{"compound": "TlTe", "space_group": "C2/c", "system": "Pb substituting for Tl, 1 in 16", "method": "DFT-HSE06", "substitutional energy [eV]": -0.37}
{"compound": "Ta4Mo3", "space_group": "R-3m", "system": "(0001) surface, 13.1 Å film", "method": "DFT-r2SCAN", "electronic DOS in a window of about ±0.2 eV centered on the Fermi energy [states/eV per atom]": 0.847}